Calculated properties

Crystal, Space group, Case, Method, Remark, Result
cubic Cs₂NaYbCl₆, Fm-3m, under biaxial strain of +2.4% in the (001) plane, r2SCAN, doubtful: two programs disagree under PBEsol, energy relative to the unstrained cell 4.275 meV/atom
trigonal AlBN₂, P3m1, under biaxial strain of -0.75% in the (0001) plane, PBEsol, -, "energy relative to the unstrained cell 1.731 meV/atom; mean in-plane stress, positive in tension -4.318 GPa"